Computed values

- 2H-YCuO2 [P63/mmc], Cl on O's site: r²SCAN with HSE06 band edges unpaired electrons (charge +1) 0.00, unpaired electrons (charge 0) 1, unpaired electrons (charge -1) 0.00
- BeSiP2 [I-42d], (101) surface, ending in half a plane of P over Be: DFT (r2SCAN) surface energy 1.42 J/m²
- Dy3GaS6 [Cmc21], (110) surface plane, S termination above Dy, S and S: DFT (r2SCAN) (remark: 4f levels left out) filled surface states above valence top 0.86 eV, tensile surface stress averaged over directions 0.4 N/m
- PtB2S4O16 [P-1], (-111) surface plane, O termination above BO, from the bulk band edges: hybrid DFT (HSE06) ionization potential 8.33 eV
- Pb7SnTe8 [Fm-3m], (100) surface, ending in Pb4Te4 over Pb3SnTe4, from the bulk band edges: r²SCAN+rVV10 electron affinity 3.58 eV
- NaCa2IO6 [P21/c], N replacing O (NO), at (0.18, 0.17, 0.45) on a 4e lattice site: r²SCAN with HSE06 band edges transition level above valence band (+1/0) 1.43 eV, transition level below conduction band (+1/0) 3.46 eV, transition level above valence band (0/-1) 2.65 eV, transition level below conduction band (0/-1) 2.24 eV
- beta-ZrNBr, (0001) surface plane, Br termination above Zr: r²SCAN+rVV10 surface energy 0.14 J/m²
- PtS [P42/mmc]: DFT (r2SCAN) energy above hull 0.0 meV/atom, cohesive energy 4.86 eV/atom, density 10.1 g/cm³, formation energy with spin-orbit coupling -0.517 eV/atom [observed: cohesive energy = 4.83 eV per atom, density = 10.254 g/cm³ (cooperite, 298 K, X-ray diffraction), formation enthalpy = -81.6 kJ/mol (cooperite)]
- zinc-blende ZnSe, Zn-vacancy-assisted migration of Zn-site Al, q=-1: RPA+ on HSE06's orbitals (remark: this method missed its lab check) migration barrier (in all three dimensions) 1.53 eV
- Bi2Te2Se0.267S0.733 [R-3m], disordered solid solution: hybrid DFT (HSE06) computed gap bowing 0.09 eV
- Pt5Se4 [P21/c], (10-1) surface, ending in Se over Pt, Se and Pt: DFT (r2SCAN) surface energy 0.87 J/m²
- Ag2HgGeS4 [Pc], Ag-site vacancy (VAg), Wyckoff position 2a (0.23, 0.32, 0.75): hybrid DFT (HSE06) transition level above valence band (+1/-1) 0.16 eV, transition level below conduction band (+1/-1) 1.38 eV